Simulation summary

[DD-PBE0] hydrogen interstitial defect in a-In-La-O, In/La = 5/1, mean over sites (remark: a learned potential made the glass; not checked against measurements; leaves out levels buried in the valence band, so may be too shallow; some of its traps are shallow in r2SCAN, and may ionise in a larger cell): filled Kohn-Sham defect level relative to the conduction band minimum (charge -1, as a hydroxyl beside two trapped electrons) = -1.61 eV